A Sn-on-Al substitution in wurtzite aluminum nitride (q = -1) was studied in HSE06, where its separation between the tin atom and each of its 3 nearest nitrogen atoms equals 2.13 angstrom, its Sn–N stretching force constant for the 3 nearest N neighbors equals 9.6 eV/Å², its distance between Sn and its 4th closest N neighbour equals 2.71 angstrom and its bond-stretching force constant k between Sn and its 4th closest N atom equals 1.0 eV/Å².